DFT results

S2Se3Sn3Ti (P3m1)
functional: PBEsol+DMFT
maximum long-time d-shell magnetic moment in the paramagnetic phase: 0.463 μ_B
instantaneous d-shell moment (maximum over sites): 1.654 μ_B
quasiparticle mass renormalization: 1.325

BeHg7SSe7 (P3m1)
functional: PET-MAD-S 1.6+D3(BJ) (machine-learned potential)
heat of formation: -0.28 eV per atom

CdZn2S2Te (P3m1)
functional: DFT (LDA)
C33: 117.0 GPa
C44: 21.76 GPa
Poisson's ratio from the Hill-averaged bulk and shear moduli: 0.328
speed of sound (longitudinal, polycrystalline): 4.388 km/s
shear sound speed (polycrystalline): 2.220 km/s
θ_D^el: 258.9 K

RuAl2 (Fddd)
functional: rSCAN
volume per atom: 13.7 A^3/atom

HgMg3S6Zn2 (P3m1)
functional: PET-OMat-S (machine-learned potential)
modulus of rigidity (Hill average): 20.76 GPa
aggregate Young's modulus Y (VRH): 55.63 GPa
C11: 85.65 GPa
C12: 45.10 GPa
C13: 40.18 GPa
C33: 98.10 GPa

AgAlGeSe4 (I-4)
functional: PET-OMat-S (machine-learned potential)
C44: 23.62 GPa
Poisson's ratio from the Hill-averaged bulk and shear moduli: 0.273
speed of sound (longitudinal, polycrystalline): 3.252 km/s
shear sound speed (polycrystalline): 1.817 km/s
θ_D^el: 202.6 K

IrRuO4 (Cmmm), 1 + 1 superlattice
functional: SevenNet-l3i5 (machine-learned potential)
θ_D^el: 431.5 K

KLaRbSTe3Y (Pm)
functional: DFT-r2SCAN
heat of formation: -1.82 eV per atom

SrAlSiO4F (C2/c)
functional: DFT-r2SCAN
mean high-frequency relative permittivity: 2.792
static refractive index n(0) averaged over directions: 1.671

AsBeNa (P-6m2)
functional: PET-MAD-S 1.6 (machine-learned potential)
heat of formation: -0.52 eV per atom

As3Fe8Sb (I4mm)
functional: DFT-r2SCAN
mass density: 7.484 g/cm³
mean nearest-neighbour distance: 2.483 Å
lattice parameter along the a axis: 5.496 Å
cell length c: 11.65 Å
As–neighbour distance averaged over the 9 closest atoms: 2.640 Å
Sb–neighbour distance averaged over the 9 closest atoms: 2.687 Å

CaGa4Zn2 (I4/mmm)
functional: DFT-PBEsol
volume per atom: 18.0 A^3/atom

BCr2Ga (P63/mmc)
functional: PET-OMat-S (machine-learned potential)
C44: 139.9 GPa
Poisson's ratio from the Hill-averaged bulk and shear moduli: 0.224
speed of sound (longitudinal, polycrystalline): 6.683 km/s
shear sound speed (polycrystalline): 3.984 km/s
θ_D^el: 580.6 K

AuNb (Cmme)
functional: DFT-PBEsol
density of states N(E) averaged over approximately E_F ± 0.2 eV: 0.607 states/eV per atom
avg. Fermi velocity v_F: 5.323 10⁵ m/s
modulus of rigidity (Hill average): 36.85 GPa
aggregate Young's modulus Y (VRH): 103.7 GPa
Drude ħω_p (rms average over x, y and z): 6.297 eV
⟨ρλ⟩ (orientational average): 8.654 10⁻¹⁶ Ω m²

BrGaSe (P21/m), constrained to the GaSeCl lattice
functional: HSE06+D3
theoretical minimum direct energy gap: 3.192 eV

cubic perovskite CaO3Ti
functional: rigid-ion Morse (force field)
lowest zone-centre optic mode frequency (negative when imaginary): 129.5 1/cm

Ge5Sn (Imm2), (010) in-plane biaxial strain of +4.5%
functional: vdW-DF3-opt1
density of states N(E) averaged over approximately E_F ± 0.2 eV: 0.086 states/eV per atom

Mo3N5Nb2 (P-6m2)
functional: HSE12s
theoretical bandgap energy: 0.00 eV

Ba2H2S (P-3m1), at 3 gigapascals
functional: DFT-HSE06
theoretical bandgap energy: 3.01 eV

K3Rb5S4 (Pm)
functional: DFT-HSE06
theoretical bandgap energy: 3.09 eV

Ni5Pb (Cmmm)
functional: DFT-r2SCAN
mass density: 11.14 g/cm³
mean nearest-neighbour distance: 2.493 Å
lattice parameter along the a axis: 3.726 Å
lattice constant b: 10.93 Å
cell length c: 3.666 Å
mean distance between the lead site and the 12 closest atoms: 2.654 Å

CdPbSe4Sn2 (C2/m), +3% (010) biaxial strain, out-of-plane dimension fixed
functional: DFT-HSE06
mean nearest-neighbour distance: 2.830 Å
minimum first-shell coordination distance d_min of Pb: 3.085 Å
maximum distance from Pb to its first-shell neighbors: 3.173 Å

O4SiTi (I-4)
functional: DFT-PBEsol
K_0: 106 GPa

LiCa2La3Co3Cu3 (C2)
functional: DFT-PBEsol
density of states N(E) averaged over approximately E_F ± 0.4 eV: 0.690 states/eV per atom
modulus of rigidity (Hill average): 19.99 GPa
aggregate Young's modulus Y (VRH): 52.61 GPa
highest Gamma-point phonon wavenumber of the calculated cell: 313.2 1/cm
energy of mixing ΔE_mix (reference states: CaLaCoCu and LiLaCoCu, both in space group Amm2): 12.75 meV per atom
Poisson's ratio from the Hill-averaged bulk and shear moduli: 0.316

Ca2Cl5Rb (Immm), at 3 gigapascals
functional: r2SCAN+D3(BJ)
theoretical bandgap energy: 5.05 eV

Rh2PdAl3 (P4/mmm)
functional: optB88-vdW
heat of formation: -0.98 eV per atom

Cu3HfS4 (P-43m)
functional: WC
remark: doubtful: the average over energy may be far from the value at the Fermi level itself, and can even change the other way
density of states N(E) averaged over approximately E_F ± 0.2 eV: 1.012 states/eV per atom

AsSn (P63/mmc)
functional: M06-SX
density of states N(E) averaged over approximately E_F ± 0.2 eV: 0.190 states/eV per atom

Cu4Al (Cmmm)
functional: GAM
density of states N(E) averaged over approximately E_F ± 0.2 eV: 0.313 states/eV per atom

As2In7P2Sb3 (I-4m2)
functional: PET-MAD-S 1.6 (machine-learned potential)
remark: without LO-TO splitting
top zone-centre optical mode: 295 1/cm

Cd4HgS5 (I-4m2)
functional: Stillinger-Weber (force field)
K_0: 62 GPa

CsLuO2 (P63/mmc)
functional: DFT-r2SCAN
static ε_r: 16.8